Calculated properties

InSbGeTe₄ [R3m, no. 160], +1% (0001) biaxial strain by r2SCAN+rVV10 → computed Eg 0.29 eV